## hexagonal La3Au2Ag3 [P-62m], (10-10)-oriented surface, 19.3 Å film
PET-MAD-S 1.6 (machine-learned potential) results
surface energy: 1.11 J/m2